| crystal | space group | system | experiment | functional | remark | net magnetization [Bohr magnetons per atom] |
|---|---|---|---|---|---|---|
| FeCoPd4Mn10 | C2/m | - | - | PBEsol | doubtful | 0.69 |
| PbFCl-type NdSF | - | - | - | HSE06+SOC | - | 0.98 |
| Fe3Pt2 | P-3m1 | - | - | r2SCAN | - | 2.12 |
| tetragonal CrPt3 | #139 | - | CrPt3 (Cu3Au type, Pm-3m): saturation moment per atom 0.545 μB (0 K, ordered state) | PBEsol | - | 0.57 |
| tetragonal Rh6FeCuGa8 | #139 | - | - | N12 | - | 0.09 |
| orthorhombic CeCuIn2 | #63 | in the CePdIn2 lattice | - | PBEsol | - | 0.23 |
| tetragonal CoCuO4 | #109 | - | - | HSE03 | - | 0.42 |
| orthorhombic K2MnS2 | #72 | uniaxially strained by -0.75% along [100] | - | LAK | - | 1.00 |
| Ti2Fe7 | Fmmm | - | - | LDA | - | 1.05 |
| Sr2CoBiO6 | I4/m | - | - | LDA | - | 0.12 |
| orthorhombic MnCo2Cu4Pt | #42 | in the MnCo2Ni4Pt lattice | - | r2SCAN | - | 0.98 |
| tetragonal Pb2FeMoO6 | #123 | - | - | TASK | - | 0.51 |
| orthorhombic CuCo2Sn2 | #51 | (100)-plane biaxial strain: +1.6% | - | LDA | - | 0.06 |
| monoclinic Na2InNiF8 | #10 | in the Ag2InNiF8 lattice | - | r2SCAN+rVV10 | - | 0.08 |
| orthorhombic ScMnSe3 | #62 | - | - | HSE06 | - | 0.80 |
| tetragonal CrPd8 | #139 | ferromagnetic (110) planes stacked antiferromagnetically | - | PBEsol+SOC | - | 0.00 |
| tetragonal Cs2NaVClF5 | #107 | - | - | HSE06 | - | 0.20 |
| tetragonal K2BaIrO4 | #119 | (001)-plane biaxial strain: -1% | - | r2SCAN | - | 0.00 |
| tetragonal Ba2Fe2OSe2Cl2 | #139 | - | - | r2SCAN | - | 0.89 |
| orthorhombic Fe2Ni5Pd5 | #47 | 33% unlike-species pairs, Pmmm ordering | - | BEEF-vdW | - | 0.90 |
| monoclinic SrCaNi4F12 | #12 | (001)-plane biaxial strain: +2% | - | PBEsol+U | - | 0.44 |
| orthorhombic MnPb4 | #69 | (001)-plane biaxial strain: -2% | - | r2SCAN | not the ground state | 0.00 |
| rhombohedral MnCoF6 | #148 | - | - | HSE06 | not the ground state | 0.75 |
| orthorhombic TiVCr2N4 | #47 | 4 GPa | - | PBEsol | doubtful | 0.51 |
| trigonal Fe5Sn | #164 | (0001)-plane biaxial strain: -4.5% | - | LDA | - | 1.67 |
| tetragonal FePd2Ni5 | #139 | 3 GPa | - | AM05 | - | 0.81 |
| orthorhombic IrNi4 | #71 | - | - | r2SCAN | - | 0.69 |
| orthorhombic FeRhNi4 | #38 | - | - | r2SCAN | - | 1.13 |
| orthorhombic CrMnSb2O8 | #65 | [010], [100] shear strain component = +0.75% | - | r2SCAN | - | 0.58 |
| Nb2WMoO8 | Cmmm | - | - | HSE06 | - | 0.16 |
| tetragonal NpCu4Al8 | #139 | (001)-plane biaxial strain: +4.5% | - | PBEsol+SOC | doubtful | 0.00 |
| stannite-type Cu2CoSnSe4 | - | - | - | vdW-DF-cx | - | 0.34 |